{"formula": "C", "sg": "Fd-3m", "case": "under biaxial strain of +1.6% in the (001) plane", "xc": "DFT-PBEsol", "remark": "without LO-TO splitting", "highest-frequency Γ mode without LO–TO splitting [cm^-1]": 1280, "experiment": "unstrained C (diamond, Fd-3m): highest zone-centre phonon = 1332.3 cm⁻¹ (triply degenerate, only first-order mode, Raman)"}
{"formula": "MgGeAs2", "sg": "I-42d", "xc": "DFT-PBEsol", "remark": "without LO-TO splitting", "highest-frequency Γ mode without LO–TO splitting [cm^-1]": 288}